DFT results

Within PET-MAD, on structures that it relaxed and DFT didn't, the OsNbP(210) surface [#62] (remark: on (210), nearest to Os and P) is found to have a MLIP energy of adjacent coadsorbed N2 fragments (MLIP-relaxed structures) of -1.30 eV.
Within PET-MAD, on structures that it relaxed and DFT didn't, the (001) surface of Y4Sn2C [I4/mmm] (remark: on (001), nearest to Sn and Y) is found to have a MLIP energy of adjacent coadsorbed N2 fragments (MLIP-relaxed structures) of -2.10 eV.
Within PET-MAD, on structures that it relaxed and DFT didn't, the OsThSi(101) surface [#62] (remark: on (101), nearest to Os and Si) is found to have a MLIP energy of adjacent coadsorbed N2 fragments (MLIP-relaxed structures) of -2.06 eV.
the RhThSbP(101) surface [#129] was studied in PET-MAD, on structures that it relaxed and DFT didn't (remark: on (101), nearest to Sb and Th), where its MLIP energy of adjacent coadsorbed N2 fragments (MLIP-relaxed structures) equals 0.08 eV.
Within PET-MAD, on structures that it relaxed and DFT didn't, the Ru2MoZrP2(101) surface [#11] (remark: on (101), nearest to P and Zr) is found to have a MLIP energy of adjacent coadsorbed N2 fragments (MLIP-relaxed structures) of -0.30 eV.